Simulation summary

We ran r2SCAN+U on MgNiFe4O8 (space group C2/m) and found that its shortest Fe–O bond length is 1.88 Å, its shortest Mg–O bond length is 2.06 Å and its shortest Ni–O bond length is 2.06 Å.
When Al$_{4}$BaFe (space group Pmma) is calculated with r2SCAN meta-GGA, the Ba 5d projected DOS at the Fermi level (states/eV per Ba atom) is 0.43, the Fe 3d projected DOS at the Fermi level (states/eV per Fe atom) is 1.29 and the Al 3p projected DOS at the Fermi level (states/eV per Al atom) is 0.31.
When α-O$_{4}$TeV is calculated with r2SCAN+U+rVV10 shifted to the HSE06 gap, the RI at 589 nm (along b) is 2.17, the RI at 589 nm (33° from the c axis) is 2.17 and the refractive index for 589 nm light polarised at an angle of 32° to the a-axis is 2.26.
When Ba$_{3}$Br$_{4}$F$_{4}$Pb (space group P4mm) is calculated with r2SCAN+rVV10, the average atomic basin volume of barium from Bader analysis is 24.1 Å^3, the average atomic basin volume of lead from Bader analysis is 22.3 Å^3, the average atomic basin volume of bromine from Bader analysis is 34.9 Å^3 and the average atomic basin volume of fluorine from Bader analysis is 13.9 Å^3.
We ran r2SCAN meta-GGA on F$_{7}$Li$_{2}$Tc (space group C2/c) and found that its E above hull is 29 meV atom⁻¹, its E$_{coh}$ per atom is 4.21 eV atom⁻¹ and its density is 3.36 g/cm3.
When Br$_{7}$Cs$_{3}$Th (space group Cm) is calculated with r2SCAN+rVV10, the average atomic basin volume of cesium from Bader analysis is 39.4 Å^3, the average atomic basin volume of thorium from Bader analysis is 21.1 Å^3 and the average atomic basin volume of bromine from Bader analysis is 41.7 Å^3.
We ran r2SCAN meta-GGA on Li13Cd3 (space group Amm2) and found that its CIELAB lightness L* is 90, its color coordinate a* is 2, its b* value is 5 and its colour coordinate C* (CIELAB) is 6.
When CsGeI$_{3}$ (space group C2/m) is calculated with r2SCAN+rVV10, the formation enthalpy is -0.9 eV atom⁻¹.